Calculated properties

Calculations on the (0 1 0) SrS3 surface (space group Aea2, orthorhombic) (S termination above SrS, from the bulk band edges) with HSE06 yield a CBM depth below vacuum of 3.31 eV.